crystal & system & method & remark & transition-state energy relative to the separated reactants [eV] \\
\hline
a-SiO$_2$ with a surface OH coverage of 4.1 per nm² & reaction O-[C3H9Si]* + Ru(acac)3 → O-Ru(acac)2* + [C3H9Si]acac (Ru(acac)3 = tris(acetylacetonato)ruthenium) at a full inhibitor layer of (dimethylamino)trimethylsilane (bound by SiMe3(NMe2) + H* → SiC3H9* + C2H7N; 2.8 per nm²), in-plane cell area 1.45 nm² & r2SCAN+rVV10 & not checked against measurements; from a constrained structure, not a true saddle; one patch of a glass that a learned potential made; the slab has a lower form & 3.22 \\